r2SCAN with semicore states gives a Zn atom (bonded to 4 O at 1.92 to 2.06 Å) in a-GaZnO (Ga:Zn = 1:5) (defect-free, quenched sample 5) (remark: such values missed their lab check; a learned potential made the glass; the sign means little, as η is near 1) an electric quadrupole interaction constant C_Q(⁶⁷Zn) of 27.3 MHz.
LAK on r2SCAN geometries gives a Zn atom (bonded to 4 O; 3.09 Å from the defect) at an O vacancy with one H 2.4 Å away (charge -1; as H on metal; the missing O was bonded to 1 Ga and 2 Zn; the metals nearest to the vacant site are Zn at 1.5 Å, Ga at 1.6 Å, Zn at 1.6 Å, Zn at 3.5 Å and Ga at 3.6 Å) in amorphous InGaZnO4 of low density (5.24 g/cm³) (remark: such values missed their lab check; a learned potential made the glass; metals trap two of the electrons, and in HSE06 such forms are almost never as stable as charge +1) an electric quadrupole interaction constant C_Q(⁶⁷Zn) of -17.7 MHz.
LAK on r2SCAN geometries predicts that a Zn atom (bonded to 4 O at 1.92 to 1.99 Å) in amorphous In-Ga-Zn-O (In:Ga:Zn = 1:3:6) (defect-free, quenched sample 7) (remark: such values missed their lab check; a learned potential made the glass) has an electric quadrupole interaction constant C_Q(⁶⁷Zn) of 16.2 MHz.
r2SCAN with semicore states predicts that a Zn atom (bonded to 4 O at 1.96 to 2.04 Å) (the higher in coupling of 2 such) in a-InZnO (In:Zn = 1:5) (defect-free, quenched sample 6) (remark: such values missed their lab check; a learned potential made the glass) has an electric quadrupole interaction constant C_Q(⁶⁷Zn) of 32.3 MHz.
HSE06 on r2SCAN geometries gives a Zn atom (bonded to 4 O; 3.19 Å from the defect) at an O vacancy (charge +2; the missing O was bonded to 2 In and 1 Zn; nearest metals Zn at 2.3 Å, In at 2.3 Å, In at 2.5 Å, Zn at 3.0 Å and Zn at 3.1 Å) in a-InZnO (In:Zn = 5:1) (remark: such values missed their lab check; a learned potential made the glass) an electric quadrupole interaction constant C_Q(⁶⁷Zn) of 14.4 MHz.
LAK on r2SCAN geometries predicts that a Zn atom (bonded to 4 O at 1.90 to 2.26 Å) in a-GaZnO (Ga:Zn = 2:1) (defect-free, quenched sample 4) (remark: such values missed their lab check; a learned potential made the glass) has an electric quadrupole interaction constant C_Q(⁶⁷Zn) of 24.3 MHz.
r²SCAN gives a Zn atom (bonded to 5 O; to 4 O without the defect; 2.53 Å from the defect) at interstitial H (charge +1; as a hydroxyl; nearest metals Zn at 2.4 Å, Zn at 2.4 Å, Zn at 2.5 Å, Zn at 2.7 Å and In at 2.7 Å) in amorphous In-Ga-Zn-O (In:Ga:Zn = 1:1:4) (remark: such values missed their lab check; a learned potential made the glass) an electric quadrupole interaction constant C_Q(⁶⁷Zn) of 18.6 MHz and an electric-field-gradient (EFG) asymmetry η of 0.79.
HSE06 on r2SCAN geometries gives a Zn atom (bonded to 4 O; 3.60 Å from the defect) at an O vacancy holding one H (charge +1; as H on metal; the missing O was bonded to 2 Ga and 1 Zn; nearest metals Zn at 1.9 Å, Ga at 2.0 Å, Ga at 3.1 Å, Zn at 3.3 Å and Zn at 3.5 Å) in a-GaZnO (Ga:Zn = 1:1) (remark: such values missed their lab check; a learned potential made the glass) an electric quadrupole interaction constant C_Q(⁶⁷Zn) of 25.7 MHz.